Computed values

Task: estimate the r²SCAN+rVV10 result for Mg/Hf co-substituted wurtzite AlN with cation-site fractions of 16.7% Mg and 16.7% Hf ((0001) film at -2% biaxial strain, one quasi-random Al32Mg8Hf8N48 cell).
Answer: mean in-plane Born effective charge of Al (plane normal to c) 2.60 e, mean Born effective charge of aluminum parallel to the c axis 2.71 e, mean in-plane Born effective charge of Mg (plane normal to c) 1.84 e, mean Born effective charge of magnesium parallel to the c axis 1.99 e, mean in-plane Born effective charge of Hf (plane normal to c) 3.57 e and mean Born effective charge of hafnium parallel to the c axis 3.86 e

Task: estimate the r²SCAN+rVV10 result for Ga/Gd co-substituted wurtzite AlN with cation-site fractions of 16.7% Ga and 16.7% Gd (stress-free, one quasi-random Al32Ga8Gd8N48 cell).
Answer: mean in-plane Born effective charge of Al (plane normal to c) 2.61 e, mean Born effective charge of aluminum parallel to the c axis 2.72 e, mean in-plane Born effective charge of Ga (plane normal to c) 2.62 e, mean Born effective charge of gallium parallel to the c axis 2.76 e, mean in-plane Born effective charge of Gd (plane normal to c) 3.23 e and mean Born effective charge of gadolinium parallel to the c axis 3.37 e

Q: What does r²SCAN+rVV10 give for wurtzite Al0.67Sc0.33N doped with 8.33% B on the cation sites (stress-free, one quasi-random Al28Sc16B4N48 cell)?
A: The mean in-plane Born effective charge of Al (plane normal to c) is 2.64 e, the mean Born effective charge of aluminum parallel to the c axis is 2.76 e, the mean in-plane Born effective charge of Sc (plane normal to c) is 3.11 e, the mean Born effective charge of scandium parallel to the c axis is 3.37 e, the mean in-plane Born effective charge of B (plane normal to c) is 2.38 e and the mean Born effective charge of boron parallel to the c axis is 2.46 e.

Q: What does r²SCAN+rVV10 give for tetragonal (P42/nmc) HfO2:Al with Al at a cation-site fraction of 6.25% and compensating V_O at an O-site fraction of 1.56% (clamped to the polar phase's (001) plane at -2% biaxial strain, in its own lowest orientation, one quasi-random Hf30Al2O63 cell) (remark: the tetragonal cell is distorted, and is tetragonal only on average)?
A: The mean Z* of Al is 3.08 e, the mean Z* of Hf is 5.17 e and the mean Z* of O is -2.56 e.

Task: estimate the r²SCAN+rVV10 result for wurtzite AlN doped with 27.1% Sc on the cation sites (stress-free, one quasi-random Al35Sc13N48 cell).
Answer: mean in-plane Born effective charge of Al (plane normal to c) 2.61 e, mean Born effective charge of aluminum parallel to the c axis 2.74 e, mean in-plane Born effective charge of Sc (plane normal to c) 2.99 e, mean Born effective charge of scandium parallel to the c axis 3.22 e, mean in-plane Born effective charge of N (plane normal to c) -2.71 e and mean Born effective charge of nitrogen parallel to the c axis -2.87 e

Task: estimate the r²SCAN+rVV10 result for Li/Ta co-substituted wurtzite AlN with cation-site fractions of 12.5% Li and 12.5% Ta (stress-free, one quasi-random Al36Li6Ta6N48 cell) (remark: the gap is narrow, which makes responses unsure).
Answer: mean in-plane Born effective charge of Al (plane normal to c) 2.61 e, mean Born effective charge of aluminum parallel to the c axis 2.86 e, mean in-plane Born effective charge of Ta (plane normal to c) 4.15 e, mean Born effective charge of tantalum parallel to the c axis 4.92 e, mean in-plane Born effective charge of Li (plane normal to c) 0.95 e and mean Born effective charge of lithium parallel to the c axis 1.01 e

Q: What does r²SCAN+rVV10 give for monoclinic (P21/c) HfO2 with Al on 12.5% of cation sites and F on 6.25% of anion sites (stress-free, one quasi-random Hf28Al4O60F4 cell)?
A: The mean Z* of Al is 3.34 e, the mean Z* of Hf is 5.04 e, the mean Z* of O is -2.48 e and the mean Z* of F is -1.47 e.

Q: What does r²SCAN+rVV10 give for Zn/Ti co-substituted wurtzite AlN with cation-site fractions of 16.7% Zn and 16.7% Ti ((0001) film at +2% biaxial strain, one quasi-random Al32Zn8Ti8N48 cell)?
A: The mean in-plane Born effective charge of Al (plane normal to c) is 2.68 e, the mean Born effective charge of aluminum parallel to the c axis is 2.84 e, the mean in-plane Born effective charge of Zn (plane normal to c) is 1.89 e, the mean Born effective charge of zinc parallel to the c axis is 2.04 e, the mean in-plane Born effective charge of Ti (plane normal to c) is 3.49 e and the mean Born effective charge of titanium parallel to the c axis is 3.94 e.

Task: estimate the r²SCAN+rVV10 result for wurtzite Al0.75Sc0.25N with O on 6.25% of the anion sites and compensating vacancies on 2.08% of the cation sites ((0001) film at +2% biaxial strain, one quasi-random Al35Sc12N45O3 cell).
Answer: mean in-plane Born effective charge of Al (plane normal to c) 2.61 e, mean Born effective charge of aluminum parallel to the c axis 2.75 e, mean in-plane Born effective charge of Sc (plane normal to c) 2.98 e, mean Born effective charge of scandium parallel to the c axis 3.33 e, mean in-plane Born effective charge of N (plane normal to c) -2.69 e and mean Born effective charge of nitrogen parallel to the c axis -2.83 e

Task: estimate the r²SCAN+rVV10 result for aluminum-doped Hf0.5Zr0.5O2 in the polar Pca2_1 phase, Al on 6.25% of cation sites with compensating V_O on 1.56% of O sites ((001) film at +1% biaxial strain, one quasi-random Hf15Zr15Al2O63 cell).
Answer: mean Z* of Al 3.35 e, mean Z* of Hf 5.20 e, mean Z* of Zr 5.28 e and mean Z* of O -2.60 e

Q: What does r²SCAN+rVV10 give for wurtzite AlN doped with 6.25% B on the cation sites (stress-free, one quasi-random Al45B3N48 cell)?
A: The mean in-plane Born effective charge of Al (plane normal to c) is 2.53 e, the mean Born effective charge of aluminum parallel to the c axis is 2.69 e, the mean in-plane Born effective charge of B (plane normal to c) is 2.38 e, the mean Born effective charge of boron parallel to the c axis is 2.35 e, the mean in-plane Born effective charge of N (plane normal to c) is -2.52 e and the mean Born effective charge of nitrogen parallel to the c axis is -2.67 e.

Task: estimate the r²SCAN+rVV10 result for Mg/Ta co-substituted wurtzite AlN with cation-site fractions of 8.33% Mg and 4.17% Ta (stress-free, one quasi-random Al42Mg4Ta2N48 cell).
Answer: mean in-plane Born effective charge of Al (plane normal to c) 2.56 e, mean Born effective charge of aluminum parallel to the c axis 2.71 e, mean in-plane Born effective charge of Mg (plane normal to c) 1.85 e, mean Born effective charge of magnesium parallel to the c axis 1.97 e, mean in-plane Born effective charge of Ta (plane normal to c) 3.58 e and mean Born effective charge of tantalum parallel to the c axis 4.19 e